We ran HISS on Ni4Mg3In5 (space group P-43m) and found that its volume is 19.0 Å³ per atom. When hexagonal Nb3AsP2 (space group P-6m2) is calculated with DFT-PBEsol, the elastic constant C33 is 394.4 GPa, the elastic constant C44 is 192.7 GPa, the Drude plasma energy (mean over directions) is 2.138 eV, the Drude plasma energy (in the basal plane) is 1.877 eV, the Drude plasma energy (along c) is 2.581 eV and the resistivity times mean free path, ρλ (mean over directions) is 45.19 10⁻¹⁶ Ω m². We ran N12 on tetragonal Mn2Al3 (space group I4/mmm) and found that its volume is 12.4 Å³ per atom. We ran DFT-r2SCAN on cubic Ba2VSbO6 (space group Fm-3m) (remark: doubtful: the run may have ended in a false, metastable or unconverged electronic or spin state) and found that its density of states within about 0.2 eV of the Fermi level is 0.545 states/eV per atom.